Simulation summary

Calculations on Pd at the Al position (PdAl) in wurtzite aluminum nitride (charge 0, spin 3/2, about C3v symmetry, nucleus: Al with 4 N at 1.86 to 1.90 Å, 3.14 Å from the atom with the most spin, mean of 6 alike) with r2SCAN on HSE06 geometries (remark: the isotropic part lacks core polarization) yield a ²⁷Al isotropic hyperfine coupling constant of -0.99 MHz and a ²⁷Al anisotropic hyperfine constant b (A∥ = a + 2b) of 0.43 MHz. With r2SCAN on HSE06 geometries, we obtain for La on Al's site next to La on Al's site in α-Al2O3 (R-3c) (charge -1, spin 1/2, about C1 symmetry, nucleus: Al with 6 O at 1.80 to 2.06 Å, 3.39 Å from the atom with the most spin) (remark: the isotropic part lacks core polarization) a ²⁷Al isotropic hyperfine coupling constant of 35.8 MHz and a ²⁷Al anisotropic hyperfine constant b (A∥ = a + 2b) of 1.14 MHz.